{"compound": "BaSrTi2O6", "space_group": "Fm-3m", "method": "PBE", "remark": "doubtful: the cell and its end members may not have kept one structure", "ΔH_mix relative to SrTiO3 (Pm-3m) and BaTiO3 (Pm-3m) [meV/atom]": 7.636}